Computed values

## Hg₃MoN₄ [Pmn2₁]
PET-OMat-S (machine-learned potential) results
minimum optical phonon frequency ω_min at the Γ point (imaginary modes negative): 23.03 cm-1

## SrCaZrPbO₆ [R3], uniaxial [11̄00] strain of -0.8%
r²SCAN results
εs: 21.1